compound	space group	system	theory	remark	result
Ag<sub>2</sub>GeS<sub>3</sub>	Cc	-	r2SCAN	-	hole mass (harmonic mean over directions) 0.504 m_e
ordered Mg<sub>0.25</sub>Zn<sub>0.75</sub>S<sub>0.25</sub>Te<sub>0.75</sub>	Amm2	-1% uniaxial strain parallel to [100]	PBEsol	-	hole mass (harmonic mean over directions) 0.218 m_e; energy relative to the unstrained cell 0.529 meV/atom; uniaxial stress, positive in tension -0.583 GPa
C<sub>6</sub>H<sub>12</sub>N<sub>2</sub>PdS<sub>4</sub>	P-1	under biaxial strain of -1% in the (100) plane	rVV10	-	hole mass (harmonic mean over directions) 2.396 m_e; energy relative to the unstrained cell 0.128 meV/atom; mean in-plane stress, positive in tension -0.131 GPa
HfPtSSe<sub>3</sub>	Pm	-	LAK	-	hole mass (harmonic mean over directions) 0.624 m_e
AgCa<sub>2</sub>Cl<sub>6</sub>Li	R3	-	optPBE-vdW	doubtful	hole mass (harmonic mean over directions) 3.612 m_e
ordered ZnGa<sub>1.5</sub>Al<sub>0.5</sub>O<sub>4</sub>	R-3m	sheared by +3.6% between the [1-100] and [0001] axes	mBJ	doubtful	hole mass (harmonic mean over directions) 2.027 m_e
AlLu<sub>2</sub>O<sub>6</sub>Sc	C2/m	-1.5% uniaxial strain parallel to [010]	r2SCAN	-	hole mass (harmonic mean over directions) 1.240 m_e; energy relative to the unstrained cell 2.082 meV/atom; uniaxial stress, positive in tension -4.082 GPa
NaAlS2	P-3m1	-	r2SCAN	doubtful	hole mass (harmonic mean over directions) 0.816 m_e
B<sub>2</sub>BaBe<sub>2</sub>F<sub>2</sub>O<sub>6</sub>Zn	P-3	4 GPa	PBEsol	doubtful	hole mass (harmonic mean over directions) 2.156 m_e
Sc2GeO5	C2/c	-2% uniaxial strain along [010]	r2SCAN+rVV10	doubtful	hole mass (harmonic mean over directions) 2.924 m_e
C<sub>3</sub>H<sub>5</sub>Br<sub>5</sub>NNb	Pna2<sub>1</sub>	-	r2SCAN+D3(BJ)	doubtful	hole mass (harmonic mean over directions) 4.797 m_e
Ba2BiSbO6	C2/m	-	LDA	-	hole mass (harmonic mean over directions) 0.827 m_e
O3-CoNaO<sub>2</sub>	-	-0.5% uniaxial strain parallel to [1-100]	PBEsol	doubtful	hole mass (harmonic mean over directions) 4.185 m_e
ordered ScTa<sub>0.5</sub>Nb<sub>0.5</sub>O<sub>4</sub>	Pnc2	16 GPa	PBEsol	-	hole mass (harmonic mean over directions) 0.859 m_e
C<sub>4</sub>H<sub>6</sub>	C2/m	under biaxial strain of -1.5% in the (001) plane	HSE06+D3(BJ)	doubtful	hole mass (harmonic mean over directions) 1.211 m_e
SrZrTeO6	P312	at 6 GPa	TPSS	-	hole mass (harmonic mean over directions) 6.336 m_e; median energy of the optical transitions 9.106 eV
Bi<sub>2</sub>O<sub>6</sub>W	Aea2	under biaxial strain of -4.5% in the (001) plane	PBEsol	doubtful	hole mass (harmonic mean over directions) 2.781 m_e
ClHSTi	R3m	under biaxial strain of -0.8% in the (0001) plane	LDA	-	hole mass (harmonic mean over directions) 1.140 m_e; energy relative to the unstrained cell 1.559 meV/atom; mean in-plane stress, positive in tension -2.159 GPa
P<sub>5</sub>SbSr<sub>6</sub>	P31m	in the unit cell of Ca<sub>6</sub>SbP<sub>5</sub>	r2SCAN	-	hole mass (harmonic mean over directions) 0.512 m_e
Mg2CdZnTe4	I-42m	-1% biaxial strain in the (001) plane	r2SCAN	-	hole mass (harmonic mean over directions) 0.358 m_e; energy relative to the unstrained cell 1.060 meV/atom; mean in-plane stress, positive in tension -0.468 GPa
Kr	P6<sub>3</sub>/mmc	+1% uniaxial strain parallel to [1-100]	rVV10	-	hole mass (harmonic mean over directions) 1.779 m_e
C3H3FN2O3	P21/m	-	HSE12+SOC	doubtful	hole mass (harmonic mean over directions) 5.177 m_e
HfPbSe<sub>3</sub>	Amm2	-	SCAN	-	hole mass (harmonic mean over directions) 0.496 m_e; median energy of the optical transitions 3.337 eV
BePb<sub>2</sub>STe<sub>2</sub>	I4/mmm	-	r2SCAN	-	hole mass (harmonic mean over directions) 0.523 m_e
Be2Si2P3As	P1	P1 order with 58% unlike pairs	r2SCAN+rVV10	-	hole mass (harmonic mean over directions) 0.320 m_e
C28H12F4N4O2S2	P-1	at 4 GPa	rVV10	doubtful: the cell isn't fully relaxed	hole mass (harmonic mean over directions) 0.788 m_e
C<sub>11</sub>H<sub>17</sub>NSe<sub>3</sub>	P1	-	r2SCAN+D3(BJ)	doubtful	hole mass (harmonic mean over directions) 5.490 m_e
cubic CaSiO3 perovskite	Pm-3m	-4.5% uniaxial strain along [001], other dimensions held	PBEsol+D3	-	hole mass (harmonic mean over directions) 0.845 m_e; energy relative to the unstrained cell 26.50 meV/atom; uniaxial stress, positive in tension -22.17 GPa
Ag<sub>2</sub>Cl<sub>6</sub>InLi	R3	in the unit cell of LiAg<sub>2</sub>BiCl<sub>6</sub>	r2SCAN	doubtful	hole mass (harmonic mean over directions) 3.312 m_e
C<sub>5</sub>H<sub>4</sub>N<sub>2</sub>O<sub>3</sub>S<sub>2</sub>	P-1	under biaxial strain of -2.4% in the (001) plane	HSE06+D3(BJ)	doubtful	hole mass (harmonic mean over directions) 1.709 m_e
beta-O	-	under biaxial strain of -2% in the (0001) plane	LDA	doubtful	hole mass (harmonic mean over directions) 2.955 m_e
Cd<sub>3</sub>Pb<sub>2</sub>Se<sub>4</sub>Te	R3m	-	r2SCAN	-	hole mass (harmonic mean over directions) 0.350 m_e